r2SCAN meta-GGA gives interstitial H near the interface of Al2O3 on cation-terminated In0.5Ga0.5As(001) (0.6 Å into the amorphous Al2O3 from interface 1, the upper cation-terminated (001) face of In0.5Ga0.5As against Al2O3, bonded to 1 O at charge +1, bonded to 1 O at charge -1) (remark: one site in one model; shallow levels aren't counted) a thermodynamically stable charge state for all Fermi levels in the In0.5Ga0.5As gap of 1 e.